DFT (r2SCAN) predicts that SrCu5P2 in Immm has an absorptive part ε_2 of the interband dielectric function averaged from 800 to 2500 nm of 18.
r²SCAN shifted to the HSE06 gap predicts that RbInF4·2H2O in C2/c has a RI (long-wavelength limit) of 1.44, a high-frequency dielectric constant of 2.07, an index of refraction at 589 nm of 1.44, a Δn(λ → ∞) of 0.022, an optical birefringence at 589 nm of 0.022 and an Abbe number (ν_d) of 87.
DFT (r2SCAN) predicts that La3Nb2N6 in I4/mmm has an average Bader volume per La atom of 19.2 Å³, an average Bader volume per Nb atom of 11.4 Å³ and an average Bader volume per N atom of 14.5 Å³.
DFT (r2SCAN) predicts that YPd6O8 in Fm-3m has a bulk modulus of 157 GPa.
DFT (r2SCAN) gives SrCuAl in P4/nmm a PDOS(E_F) of strontium 4d orbitals per eV per atom of Sr of 0.73, a PDOS(E_F) of copper 3d orbitals per eV per atom of Cu of 0.10 and a PDOS(E_F) of aluminum 3p orbitals per eV per atom of Al of 0.56.
DFT (r2SCAN) gives Ti2PdIn in P4/mmm a n(Ti 3d) per atom summed over filled states of 2.9, a centroid of the occupied Ti 3d PDOS (E_F = 0) of -1.54 eV, a n(Pd 4d) per atom summed over filled states of 9.2, a centroid of the occupied Pd 4d PDOS (E_F = 0) of -3.49 eV, a n(In 5s) per atom summed over filled states of 1.2 and a centroid of the occupied In 5s PDOS (E_F = 0) of -6.32 eV.
r²SCAN+U+rVV10 gives C2H6CoO6 in P21/c a formation energy from the elements of -1.07 eV atom⁻¹.
r²SCAN+rVV10 predicts that C12H11Cl2N3Zn in P-1 has an effective mass of electrons at an angle of 3° to [110] of 3.2 m_0, an effective mass of electrons at an angle of 15° to [1−10] of 4.1 m_0 and an electron effective mass perpendicular to the ab plane of 46 m_0.
hybrid DFT (HSE06) gives RbBiZnF6 in P-31c a computed smallest direct gap of 6.20 eV, a computed band gap with SOC of 5.32 eV and a computed lowest direct bandgap including spin-orbit interaction of 5.49 eV.
DFT (r2SCAN) predicts that YNi4CuSn2 in R-3m has a DOS at E_F with SOC of 0.51 per eV per atom.
r²SCAN+rVV10 gives CoAu3(NH3)6(CN)6·2H2O in P-1 a formation energy from the elements of -0.25 eV atom⁻¹.
hybrid DFT (HSE06) gives Am5V2O12 in C2/m a largest absolute integrated magnetization in any Am atomic sphere of 5.38 Bohr magnetons and a largest absolute integrated magnetization in any V atomic sphere of 0.80 Bohr magnetons.